First-principles data

Q: What does PBEsol on r2SCAN geometries give for interstitial H (0.9 Å outside the electrode's outer plane; nearest its centre are H at 0.0 Å, Al at 1.8 Å and Ti at 2.0 Å) in a stack of amorphous HfO2 sandwiched between Ti3AlC(001) electrodes (remark: atoms' shifts narrowly missed their lab check; one small model of the interface; the stack's own moments are left out)?
A: The defect-induced Al 2p core-level binding-energy shift without final-state effects, for an individual atom 1.8 Å from the defect centre is -0.02 eV, the defect-induced chemical shift of the titanium 2p binding energy (initial state, one atom, lower-valued of 2 environments at 2.0 Å from the defect centre) is -0.08 eV, the defect-induced chemical shift of the titanium 2p binding energy (initial state, one atom, higher-valued of 2 environments at 2.0 Å from the defect centre) is 0.10 eV, the defect-induced O 1s core-level binding-energy shift without final-state effects, for an individual atom 2.4 Å from the defect centre is -0.19 eV, the defect-induced O 1s core-level binding-energy shift without final-state effects, for an individual atom 2.5 Å from the defect centre is -0.02 eV and the defect-induced O 1s core-level binding-energy shift without final-state effects, for an individual atom 2.7 Å from the defect centre is -0.08 eV.

Q: What does ωB97M-V//r2SCAN+rVV10 give for SiHMe3 adsorbed on Si0.5Ge0.5(100), with OH on each dimer's Si and H on its Ge, on alternate sides of the row (coverage 0.82 per nm², reacted: split into SiC3H10O (with OH from the surface, unbound) and H (on Si), 1 Si-H bond opened) (remark: not checked against measurements; one random arrangement of the alloy; other products may be lower)?
A: The adsorption energy of the reacted state relative to the gas-phase molecule (negative if exothermic) is -0.90 eV.

Q: What does r2SCAN+rVV10//rev-vdW-DF2 give for the dissociation of adsorbed CH3OH into adsorbed CH3O and H on F-precovered Ir(211) (12.8 F atoms per nm²) (1.09 nm² cell) (remark: the same calculation in rev-vdW-DF2 missed its lab check on clean surfaces' barriers; the barrier may be far too high, as the path may not begin at the reactant's lowest pose)?
A: The activation barrier relative to the adsorbed reactant is 1.52 eV and the transition-state energy relative to that on the clean surface, both referenced to the gas phase is 0.55 eV.

Task: estimate the transition-state theory on HSE06//r2SCAN+rVV10 with r2SCAN+rVV10's prefactor result for a Si monomer on bare InAs(110) (remark: the same calculation in r2SCAN+rVV10 missed its lab check on barriers; the adatom is metastable, as it's lower once it enters or rearranges the surface).
Answer: adatom hop rate per path along the second-easiest diffusion direction at 25 °C 1.4e-05 s⁻¹, adatom hop rate per path along the second-easiest diffusion direction at 100 °C 0.059 s⁻¹, adatom hop rate per path along the second-easiest diffusion direction at 250 °C 780 s⁻¹ and adatom hop rate per path along the second-easiest diffusion direction at 400 °C 150000 s⁻¹

Q: What does LAK on r2SCAN geometries give for an O atom (bonded to 3 Ga at 1.80 to 2.06 Å) in amorphous In-Ga-Zn oxide (In:Ga:Zn = 1:4:1) (defect-free, quenched sample 7) (remark: such values missed their lab check; a learned potential made the glass)?
A: The ¹⁷O quadrupolar coupling constant C_Q is 4.75 MHz.

Q: What does RPBE//rev-vdW-DF2 give for the fragmentation of surface-bound Mo(NH2)(CO)4 into surface-bound Mo(CO)4 and NH2 on the (001) face of beta-Mo2N terminated by molybdenum and nitrogen (remark: this method puts whole depositions too far uphill; a ligand is bound by another atom than usual; a bond is so stretched that an adsorbate may be little more than its pieces)?
A: The energy change of the surface reaction, each species adsorbed on its own is 0.79 eV.

Task: estimate the RPBE-D3(0) on r2SCAN+rVV10 geometries result for one He atom on free-standing graphene with a divacancy whose 4 rim atoms each carry one H (remark: r2SCAN+rVV10 missed its lab check on the few such cases measured).
Answer: physisorption energy E_phys (negative if exothermic) -0.031 eV

Q: What does TASK give for the H interstitial at SiO2/polar Al0.25Ga0.75N interfaces (2.4 Å into the amorphous SiO2 from interface 2, the N face, (000-1), of Al0.25Ga0.75N against SiO2, bonded to 1 O at charge +1, bonded to 1 Ga at charge -1) (remark: one site in one model; shallow levels aren't counted; its depth differs with its charge)?
A: The stable charge state q at EF = EV (Al0.25Ga0.75N) is 1 e and the equilibrium charge state with EF at the conduction band edge of Al0.25Ga0.75N is -1 e.

Task: estimate the r2SCAN+rVV10 result for a surface Cu atom (bonded to 7 Cu, and to Cl of the adsorbate; 0.1 Å above the adsorbate-free surface's top heavy atom; one of 2 alike) beside the adsorbed product of the step SiH2Cl2 → SiH2Cl* + Cl* on bare (110)-oriented copper surface (coverage 0.93 per nm²) (remark: the product may have lower forms).
Answer: Cu-Cu bond length (min) 2.48 angstrom, longest Cu–Cu bond 2.57 angstrom and Cu–Cl bond length to the adsorbate 2.24 angstrom

Task: estimate the HSE result for a pair made of hafnium replacing zirconium and lanthanum replacing zirconium (Hf_Zr–La_Zr) in monoclinic ZrO2 (charge 0, spin 1/2, about C1 symmetry, nucleus: O with 1 O at 2.11 Å, 3 Zr at 2.21 to 2.25 Å and 1 Hf at 2.50 Å, 2.11 Å from the atom with the most spin) (remark: a lower, rearranged state exists).
Answer: Np↑ − Np↓ in the atom's PAW sphere 0.403 electrons

Task: estimate the r2SCAN+rVV10 result for a rearranged form of bare C54-TiSi2(001), after adsorbing 11.5 S per nm² (1.57 nm² cell) (remark: a rebuilt layer, which a real surface needn't reach).
Answer: avg. Bader partial charge prior to modification, surface Si binding 1 added S -0.66 e, mean Bader charge of surface Si bonded to 1 added S, after modification 0.09 e, mean length of the intact back bonds to Si, Ti before the modification (surface Si bonded to 1 S of the added atoms) 2.578 Å and mean length of the intact back bonds to Si, Ti after the modification (surface Si bonded to 1 S of the added atoms) 2.621 Å

Q: What does HSE06-D3(BJ)//r2SCAN+rVV10 give for the reaction SiH4(g) + NH2* → NH(SiH3)* + H2(g) (exchange with a surface group; the two bonds swap partners) at a surface Al atom on otherwise adsorbate-free AlN(10-10) surface (a neighbouring N bears H, 1.23 nm² cell) (remark: not checked against measurements; other bonds change too)?
A: The activation energy from the adsorbed state is 1.62 eV, the apparent activation energy (TS relative to the separated reactants) is 0.80 eV and the reverse barrier from the adsorbed products is 2.05 eV.

Q: What does r2SCAN on HSE06 geometries give for manganese replacing titanium (Mn_Ti) in rutile TiO2 in P42/mnm, #136 (charge 0, spin 3/2, about D2h symmetry, nucleus: Ti with 6 O at 1.93 to 1.99 Å, 2.93 Å from the atom with the most spin, mean of 2 alike) (remark: not checked against measurements)?
A: The ⁴⁷Ti QCC is -20.3 MHz.

Q: What does r²SCAN give for an O atom (bonded to 3 In and 1 Ga; 2.88 Å from the defect) at interstitial H (charge +1; as a hydroxyl; nearest metals Ga at 2.4 Å, In at 2.6 Å, In at 2.7 Å, In at 2.8 Å and In at 3.1 Å) in amorphous oxide of In and Ga in the atomic ratio 3:1 (remark: such values missed their lab check; a learned potential made the glass; the sign means little, as η is near 1)?
A: The ¹⁷O quadrupolar coupling constant C_Q is -2.52 MHz and the quadrupolar asymmetry parameter ηQ is 0.90.

Task: estimate the HSE result for near-interface Hf_Si in the HfO2/Si(001) system (2.7 Å into the Si from interface 2, the lower (001) face of Si against HfO2, at a site bonded to 4 Si) (remark: one site in one model; one charge is only metastable; not converged with the cell's size).
Answer: thermodynamic transition level ε(0/-1) relative to the valence band maximum of amorphous HfO2 4.18 eV and trap level (0/-1) below EC of a-HfO2 1.37 eV

Task: estimate the r2SCAN on HSE06 geometries result for a pair made of nitrogen replacing oxygen and zinc replacing indium (N_O–Zn_In) in bixbyite In2O3 (charge -1, spin 1/2, on the In site with 6 O at a mean 2.19 Å, about C1 symmetry, nucleus: In with 1 N at 2.11 Å and 5 O at 2.20 to 2.23 Å, 2.11 Å from the atom with the most spin) (remark: the isotropic part lacks core polarization).
Answer: A_iso(¹¹⁵In) -227 MHz and axial component of the ¹¹⁵In hyperfine tensor, (A∥ − a_iso)/2 -3.33 MHz